Calculated properties

Compound	System	Theory	Remark	Result
reaction AlH(MeCp)* → AlH* + (MeCp)* on Al/Sc-terminated Al3Sc(111)	-	r2SCAN+rVV10//rev-vdW-DF2	the same calculation in rev-vdW-DF2 missed its lab check	activation barrier from the adsorbed reactant 0.67 eV
reaction Ir(CH2CHCHCH2)(Cp)* → Ir(cyclo[CCHCHCHCH])(CH2CHCHCH2)* + H* on Ir(211)	-	rev-vdW-DF2	this method missed its lab check; the barrier may be far too high, as the path may not begin at the reactant's lowest pose; DFT didn't follow the whole path	activation barrier from the adsorbed reactant 0.88 eV; energy of the transition state relative to the gas-phase reactant -3.58 eV
the reaction Si(CH3)3(OH)* → Si(CH3)3* + OH* on Ru(0001)	-	r2SCAN+rVV10//rev-vdW-DF2	the same calculation in rev-vdW-DF2 missed its lab check	activation barrier from the adsorbed reactant 1.14 eV; energy of the transition state relative to the gas-phase reactant 0.04 eV
CHNH* → CNH* + H* on Ni/Si-terminated NiSi(111)	-	optB88-vdW//rev-vdW-DF2	the same calculation in rev-vdW-DF2 missed its lab check	activation barrier from the adsorbed reactant 1.60 eV
the reaction CH3NH2* → CH2NH2* + H* on Mo(111)	-	RPBE//rev-vdW-DF2	-	activation barrier from the adsorbed reactant 0.92 eV; energy of the transition state relative to the gas-phase reactant 0.20 eV
the reaction SiH2Cl2* → SiH2Cl* + Cl* on Rh(211)	-	optB88-vdW//rev-vdW-DF2	the same calculation in rev-vdW-DF2 missed its lab check; it probably has a faster way to split; the saddle is mainly another motion than the bond's breaking; further bonds break past the saddle	activation barrier from the adsorbed reactant 0.07 eV; energy of the transition state relative to the gas-phase reactant -0.86 eV
the reaction TiH(N(CH3)2)2Cl* → Ti(N(CH3)2)2Cl* + H* on Al-terminated Al3Ti(110)	-	RPBE//rev-vdW-DF2	-	activation barrier from the adsorbed reactant 0.72 eV
dissociation step *SiH3SiH → *SiH3 + *SiH on the (100) facet of CoSi terminated by both Co and Si	-	RPBE//rev-vdW-DF2	-	activation barrier from the adsorbed reactant 0.41 eV
reaction Al(C2H5)3F(a) → Al(C2H5)3(a) + F(a) on Al-terminated γ-TiAl(110)	-	rev-vdW-DF2	this method missed its lab check; the surface itself rearranges; DFT didn't follow the whole path	activation barrier from the adsorbed reactant 0.87 eV
the reaction cyclo[CH(Si)CHCHCHCH]* → (Cp)* + Si* on Si-terminated hexagonal MoSi2(10-11)	-	rev-vdW-DF2	this method missed its lab check	activation barrier from the adsorbed reactant 1.24 eV
surface reaction CH3N(CH2)CHCHN(CH2)CH3* → CH3N(CH2)CHCHN(CH2)CH2* + H* on the Ni-terminated δ-Ni2Si(100) surface (axes b < a < c)	-	optB88-vdW//rev-vdW-DF2	the same calculation in rev-vdW-DF2 missed its lab check	activation barrier from the adsorbed reactant 1.14 eV
dissociation step *Ti(CH3)(NH2)Cl3 → *Ti(CH3)Cl3 + *NH2 on the (100) facet of TiN terminated by both N and Ti	-	rev-vdW-DF2	this method missed its lab check	activation barrier from the adsorbed reactant 1.15 eV
reaction Ir(EtCp)(cod)* → Ir(cyclo[CCH2CH2CHCHCH2CH2CH])(EtCp)* + H* on Si-terminated IrSi(011) (axes b < a < c)	cod: 1,5-cyclooctadiene	RPBE//rev-vdW-DF2	the barrier may be too low, as DFT didn't follow the whole path; the barrier may be far too high, as the path may not begin at the reactant's lowest pose; the reactant is unbound in this method, so this means little	activation barrier from the adsorbed reactant 0.09 eV
SiH3SiH2SiH2* dissociation into SiH3SiH2* + SiH2* on the silicon-terminated (210) surface of TiSi (b < c < a setting)	-	r2SCAN+rVV10//rev-vdW-DF2	the same calculation in rev-vdW-DF2 missed its lab check; an adsorbate has partly split	activation barrier from the adsorbed reactant 0.83 eV
reaction Ta(N(CH3)2)5* → Ta(CH3NCH2)(N(CH3)2)4* + H* on Al-terminated Al3Ta(110)	-	rev-vdW-DF2	this method missed its lab check; the barrier may be too low, as DFT didn't follow the whole path	activation barrier from the adsorbed reactant 1.14 eV; energy of the transition state relative to the gas-phase reactant 0.26 eV
CH3N* dissociation to CH3* + N* on Si-terminated RhSi(011), a MnP-type structure indexed with b < a < c	-	RPBE//rev-vdW-DF2	-	activation barrier from the adsorbed reactant 2.28 eV
P2* dissociation into 2 P* on the Al/Co-terminated CoAl(110) surface	-	optB88-vdW//rev-vdW-DF2	the same calculation in rev-vdW-DF2 missed its lab check; the saddle has no imaginary mode on a rigid slab	activation barrier from the adsorbed reactant 0.15 eV
splitting of chemisorbed SiCl3OH into adsorbed SiCl2OH and a chlorine adatom on Si-terminated Mo3Si(110)	-	r2SCAN+rVV10//rev-vdW-DF2	the same calculation in rev-vdW-DF2 missed its lab check; DFT didn't follow the whole path	activation barrier from the adsorbed reactant 0.28 eV; energy of the transition state relative to the gas-phase reactant -0.38 eV
CH2N* → CH2* + N* on the Si-terminated C54-TiSi2(111) surface	-	r2SCAN+rVV10//rev-vdW-DF2	the same calculation in rev-vdW-DF2 missed its lab check	activation barrier from the adsorbed reactant 0.90 eV
SiH3Cl* dissociation to SiH2Cl* + H* at the (111) surface of copper	-	r2SCAN+rVV10//rev-vdW-DF2	the same calculation in rev-vdW-DF2 missed its lab check	activation barrier from the adsorbed reactant 0.03 eV; energy of the transition state relative to the gas-phase reactant -0.78 eV
splitting of chemisorbed CH3C(CH2)OH into adsorbed CH3C(CH)OH and a hydrogen adatom on Si-terminated CoSi2(111)	-	optB88-vdW//rev-vdW-DF2	the same calculation in rev-vdW-DF2 missed its lab check	activation barrier from the adsorbed reactant 0.62 eV; energy of the transition state relative to the gas-phase reactant -0.19 eV
dissociation of adsorbed CH3OH into adsorbed CH3O and adsorbed H on the Ru/Si-terminated (110) surface of CsCl-type RuSi	-	r2SCAN+rVV10//rev-vdW-DF2	the same calculation in rev-vdW-DF2 missed its lab check	activation barrier from the adsorbed reactant 0.86 eV; energy of the transition state relative to the gas-phase reactant 0.15 eV
the reaction (Cp)* → CHCHCHCHCH* on Al/Rh-terminated RhAl(110)	-	rev-vdW-DF2	this method missed its lab check	activation barrier from the adsorbed reactant 1.66 eV
elementary step AlH(N(CH3)2)* → Al(N(CH3)2)* + H* over W(110)	-	RPBE//rev-vdW-DF2	-	activation barrier from the adsorbed reactant 0.06 eV
dissociation of adsorbed CH2NH into adsorbed CH2 and NH on the Si-terminated (112) surface of tetragonal WSi2	-	r2SCAN+rVV10//rev-vdW-DF2	the same calculation in rev-vdW-DF2 missed its lab check	activation barrier from the adsorbed reactant 1.47 eV; energy of the transition state relative to the gas-phase reactant -0.61 eV